First-principles data

[HSE06] TiCo2Al5 [I4/mmm, no. 139], neutral aluminum vacancy (13-fold site), 32-site supercell, all Δμ = 0 relative to the elemental phases (remark: doubtful: it includes the strain energy of another functional's geometry): formation energy = 3.46 eV
[r2SCAN] Pd7Ag [Fm-3m, no. 225], neutral silver vacancy, supercell size: 32 atoms, chemical potential limit: Ag-rich (remark: doubtful): formation energy = 1.23 eV
[PBEsol] IrCuB [Fdd2, no. 43]: density of states within about 0.4 eV of the Fermi level = 0.230 states/eV per atom
[r²SCAN+rVV10] SnSb2Te4 [R-3m], Se substituting for Sn, 1 in 4: computed gap between filled and empty levels = 0.000 eV